formula; space group; case; theory; remark; result; observed
Al4In2P3Sb3; P-4m2; at the lattice parameters of Ga2Al4P3Sb3; r²SCAN; -; calculated smallest direct gap 0.809 eV; -
Cd5HgS5Te; P3m1; -; PBE0; doubtful: the result may owe much to the strain of another method's geometry; calculated smallest direct gap 0.986 eV; -
HfZr2Ti2O10; R3m; at 15 GPa; HSE06; -; calculated smallest direct gap 3.461 eV; -
Hg2Mg3STe4; R3m; -; HSE06; -; calculated smallest direct gap 1.154 eV; -
LaY3Ge2Mo2O16; C2; -; SOGGA11-X; -; calculated smallest direct gap 5.854 eV; -
AuLuSSe; C2/m; -; HSE06; -; calculated smallest direct gap 1.889 eV; -
C6H2B2Cl2Se4; P-1; under biaxial strain of -3% in the (001) plane, other dimensions fixed; HSE06+D3(BJ); -; calculated smallest direct gap 3.842 eV; -
Li12As2BiP; Imm2; -3.6% strain along [010], no Poisson relaxation; GGA-PBEsol; -; calculated smallest direct gap 1.300 eV; -
K2CaI4; I4/mmm; -; TPSS; -; calculated smallest direct gap 3.935 eV; -
Cd3BeSeTe3; Amm2; at the lattice parameters of BeZn3SeTe3; HSE06; -; calculated smallest direct gap 2.257 eV; -
HgGaCl4 (mercury gallium chloride); P-1; -2.4% strain applied along the [100] axis; DD-PBE0; -; calculated smallest direct gap 5.199 eV; -
Ag2CdSiS2Se2; C2; -1.6% biaxial strain in the (001) plane; AM05; -; calculated smallest direct gap 0.760 eV; -
ScAgO2 (scandium silver oxide); P63/mmc; -; HSE06; -; "calculated smallest direct gap 4.278 eV; shear modulus (Hill average) 41.37 GPa; Young's modulus (Hill average) 112.4 GPa; elastic constant C11 215.9 GPa; elastic constant C12 66.34 GPa; elastic constant C13 78.28 GPa"; -
ZnCu2Ca2O2S2; I4/mmm; under biaxial strain of +3% in the (100) plane, other dimensions fixed; HSE06; -; calculated smallest direct gap 2.092 eV; -
NbTaZnSr3O9; P3m1; -; evGW0@r²SCAN; -; calculated smallest direct gap 5.464 eV; -
Ge2Bi2Te5; Cm; biaxially strained by -0.8% in the (100) plane; TASK; -; calculated smallest direct gap 0.613 eV; -
Ag2TiCl6 (silver titanium chloride); R-3; at the lattice parameters of Ag2ZrCl6; HSE06+D3(BJ); -; calculated smallest direct gap 2.991 eV; -
Al3ScBN5; Cm; -; HSE06; -; calculated smallest direct gap 3.750 eV; -
Ga3Mg3Si2SbO14; P321; -; revTPSS; -; calculated smallest direct gap 3.384 eV; -
Pb6CdS7 (lead cadmium sulfide); I4/mmm; under biaxial strain of +1% in the (001) plane, other dimensions fixed; r²SCAN; -; calculated smallest direct gap 1.079 eV; -
ZnMgAsH; R-3m; -; HSE06; -; calculated smallest direct gap 2.481 eV; -
Ba6SnO8 (barium tin oxide); Fm-3m; -; HSE06; -; "calculated smallest direct gap 2.905 eV; shear modulus (Hill average) 38.88 GPa; Young's modulus (Hill average) 100.3 GPa; elastic constant C12 52.19 GPa; elastic constant C44 37.69 GPa; Poisson's ratio (Hill average) 0.289"; -
Cd2HgZnS4 (cadmium mercury zinc sulfide); Pm; under biaxial strain of +3% in the (001) plane, other dimensions fixed; GLLB-SC; -; calculated smallest direct gap 1.595 eV; -
La2O3 (lanthanum oxide); Pnma; biaxially strained by -1% in the (100) plane; PBE0; -; calculated smallest direct gap 4.783 eV; La2O3 (C-form, Ia-3): optical gap 5.6 eV (film, onset of strong absorption, UV absorption edge)
ZnSr2N2O8; C2/m; -; AM05; -; calculated smallest direct gap 3.749 eV; -
ZnHgSSe; P3m1; -; GW (G₀W₀@HSE06); -; calculated smallest direct gap 1.504 eV; -
C12H4Cl4S4; P21/c; -; HSE06+D3(BJ); -; calculated smallest direct gap 3.185 eV; -
Mg4Zn3CdSe8 (magnesium zinc cadmium selenide); C2; -; HSEsol; -; calculated smallest direct gap 2.698 eV; -
HgAu2SiS2Se2; Fmm2; at the lattice parameters of Ag2HgSiS2Se2; HSE06; -; calculated smallest direct gap 0.424 eV; -
SrCaGe4O10; P1; -; GGA-PBEsol; -; calculated smallest direct gap 2.578 eV; -
C22H18O2; P-1; at 0.5 GPa; PBEsol+D3(BJ); -; calculated smallest direct gap 2.025 eV; -
AlB3N4; Amm2; -; HSE06; -; calculated smallest direct gap 7.049 eV; -